Simulation summary

formula; symmetry; case; functional; remark; binding energy (positive if they attract) [eV]
Ru; P63/mmc; interstitial N paired with Ti substituting for Ru, 96-site cell, d_pair = 3.36 Å, 3 host neighbors in common, CN(N–Ru) = 6; RPBE on rescaled r2SCAN geometries; not checked against measurements; 0.153